Relaxed structures from a DFT study of one Zr atom on free-standing monolayer 1T-HfSe2 with one Se vacancy in the upper face

They can include metastable forms and reference structures, such as a clean host or a free molecule. Learned potentials proposed many of the starting structures, and made any amorphous part.

A slab (Hf16Se31Zr, net moment 2 μB), relaxed in r2SCAN+rVV10:
48
Lattice="15.019 0 0 -7.5095 13.0068 0 0 0 17" pbc="T T F"
Se 0.455 2.567 6.355
Se -5.601 11.884 6.717
Se 3.943 2.255 6.819
Se 2.051 5.535 6.814
Se -3.796 8.565 6.838
Se 7.453 8.64 6.87
Se -1.784 11.903 6.921
Se -1.986 5.238 6.959
Se 9.358 5.282 7.001
Se 5.686 5.443 6.984
Se -0.063 8.646 6.999
Se 7.551 2.088 7.125
Se 3.626 8.703 7.116
Se 11.108 1.89 7.22
Se 2.01 11.813 7.417
Hf 13.56 2.145 7.919
Hf 1.95 1.204 8.076
Hf -3.693 10.804 8.307
Hf 0.206 4.59 8.423
Hf 9.399 7.488 8.411
Hf 7.816 10.66 8.368
Hf 3.714 4.399 8.513
Hf -1.898 7.493 8.452
Hf 5.575 7.523 8.521
Zr 4.567 12.628 8.473
Hf 5.545 1.072 8.576
Hf 1.691 7.425 8.62
Hf 7.416 4.294 8.668
Hf 11.171 4.366 8.694
Hf -0.149 10.704 8.678
Hf 9.105 1.016 8.969
Hf 3.211 10.223 9.137
Se 14.637 0.145 9.16
Se 5.691 10.085 9.82
Se 1.88 3.161 9.906
Se -3.984 12.996 9.89
Se -5.602 9.735 10.011
Se -2.109 9.66 10.047
Se 5.544 3.229 10.148
Se -1.785 3.382 10.087
Se 3.769 6.508 10.143
Se 11.171 6.518 10.11
Se 7.47 6.571 10.101
Se -0.198 6.473 10.202
Se 9.34 3.283 10.275
Se -0.291 12.873 10.287
Se 1.322 9.439 10.548
Se 3.367 12.81 10.645

A slab (Hf16Se31Zr), relaxed in r2SCAN+rVV10:
48
Lattice="15.019 0 0 -7.5095 13.0068 0 0 0 17" pbc="T T F"
Se 7.461 2.157 6.792
Se -3.83 8.675 6.836
Se 3.679 2.158 6.918
Se -1.94 5.414 6.876
Se 1.847 5.397 6.851
Se 5.569 5.431 6.918
Se 9.338 5.412 6.858
Se -0.06 8.67 6.876
Se -1.93 11.91 6.858
Se -0.088 2.078 6.991
Se 11.363 2.18 6.991
Se 3.754 8.734 6.992
Se 7.376 8.782 7.006
Se 1.88 11.772 6.989
Se -5.829 11.924 7.005
Zr 4.352 12.62 6.953
Hf 5.596 1.071 8.441
Hf 9.257 1.119 8.372
Hf 7.47 4.311 8.441
Hf -0.045 4.421 8.426
Hf 1.746 7.525 8.425
Hf 9.344 7.541 8.4
Hf -1.96 7.595 8.396
Hf -3.772 10.839 8.4
Hf 1.907 1.098 8.542
Hf 3.703 4.327 8.496
Hf 11.213 4.344 8.491
Hf 5.602 7.493 8.541
Hf -0.071 10.822 8.492
Hf 7.557 10.772 8.714
Hf 13.334 1.371 8.893
Hf 3.571 10.468 8.895
Se 3.81 12.936 9.703
Se 7.467 0.012 10.003
Se 5.604 3.228 9.996
Se 9.32 3.224 10.003
Se 1.821 3.285 10.037
Se -0.083 6.512 10.015
Se 3.664 6.476 10.037
Se 7.512 6.453 10.032
Se 11.185 6.552 9.998
Se -1.994 9.74 9.998
Se -3.744 12.971 10.032
Se 9.405 9.706 10.077
Se -1.916 3.54 10.202
Se 1.574 9.585 10.202
Se 5.628 9.66 10.208
Se -7.465 13 10.206
